According to DFT-HSE06, PbSrSn2O6 in P4mm has a theoretical minimum direct band gap of 3.318 eV.